Simulation summary

At the RPBE//rev-vdW-DF2 level, dissociation of adsorbed CHNH2 into CNH2* and H* on Al-terminated θ-CuAl2(001) (remark: not checked against measurements) shows a surface reaction energy ΔE, each adsorbate in its own cell of 1.26 eV. At the r2SCAN+rVV10//rev-vdW-DF2 level, HCOOH* → HCOO* + H* on Mo(110) precovered with 10.7 O/nm² (simulation cell of 1.12 nm² in the surface plane) (remark: not checked against measurements; the layer rearranges into a lower form than its reference; the layer has a lower arrangement that the search missed) shows a surface reaction energy ΔE, each adsorbate in its own cell of -1.18 eV. At the HSE06-D3(BJ)//r2SCAN+rVV10 level, the etch step *Sr + *OH + HBr(g) → *Sr-Br + H2O(g) (HBr turning OH into H2O, with its Br going to Sr; once the site has reacted with 1 HBr) on bare tetragonal SrTiO3(001), SrO-ended (1.21 nm² cell) (remark: not checked against measurements; other bonds change too) shows a reaction energy from the separated reactants to the separated products, at the best site found of -1.24 eV. According to PBE0-D3(BJ) on r2SCAN+rVV10 geometries, the reaction Si-CH3 + HBr → Si-Br + CH4 of one molecule with one Si-CH3 bond in hydrogenated amorphous silicon carbonitride (SiCN:H) with 39% H (modelled as Si36N22C28H54) (lowest found in a search over such bonds) (remark: the same calculation in r2SCAN+rVV10 missed its lab check on reaction energies; the glass is a bond-switching model) has an energy change on reaction (starting from the free gas and the empty glass, by-product lost to the gas phase, negative if energetically favoured) of -1.39 eV. At the r2SCAN+rVV10//rev-vdW-DF2 level, the fragmentation of adsorbed C2H5 into CH3 and CH2 adspecies on Si-terminated NiSi2(111) (remark: not checked against measurements) shows a surface reaction energy ΔE, each adsorbate in its own cell of 0.42 eV. According to r2SCAN+rVV10, the reaction [C2H5O]* + MoO2Cl2 → Cl* + [C2H5O]MoO2Cl at a full inhibitor layer of ethanol (bound by EtOH → C2H5O* + ½ H2; 5.7 per nm²) on clean Ru(0001) (lateral cell area: 1.57 nm²) (remark: not checked against measurements) has a final-state energy with products adsorbed, relative to reactants at infinite separation of -1.22 eV and an overall energy change of reaction from isolated reactants to isolated products of -0.09 eV. At the rev-vdW-DF2 level, the reaction SiH2I* → SiHI* + H* on Si-terminated ZrSi2(021) (axes c < a < b) (remark: not checked against measurements) shows a surface reaction energy ΔE, each adsorbate in its own cell of -0.33 eV. At the r2SCAN+rVV10 level, the reaction Al-O + HF → Al-F + H-O of one molecule with one Al-O bond in amorphous HfAl2O5 (lowest found in a search over such bonds) (remark: this method missed its lab check on reaction energies; a learned potential made the glass; the search is unsure in glasses with a metal; includes a lasting rearrangement of the glass) shows an energy change on reaction, starting from the free gas and the gas-free glass (negative when favoured) of -1.70 eV. At the rev-vdW-DF2 level, SiHCl2* → SiHCl* + Cl* on Rh(211) (remark: not checked against measurements) shows a surface reaction energy ΔE, each adsorbate in its own cell of -0.93 eV. According to r2SCAN+rVV10, the reaction Cl* + H* → HCl(g) (recombinative desorption) at two neighbouring top atoms (Ge-Cl and Ge-H) on otherwise hydrogen-covered germanium (111) surface (1.25 nm² slab cell) (remark: not checked against measurements) has a reaction energy to the separated products of 2.40 eV. According to r2SCAN+rVV10//rev-vdW-DF2, the dissociation of adsorbed CH3C(CH3)CH3 into adsorbed CH3C(CH2)CH3 and H on the N/Ti-terminated TiN(100) surface (remark: not checked against measurements) has a surface reaction energy ΔE, each adsorbate in its own cell of 0.62 eV. According to r2SCAN+rVV10//rev-vdW-DF2, the reaction NiCp2* + O* → Ni(cyclo[CCHCHCHCH])(Cp)* + OH* on Ni(111) (remark: this method puts whole depositions too far uphill) has a surface reaction energy ΔE, each adsorbate in its own cell of -1.94 eV.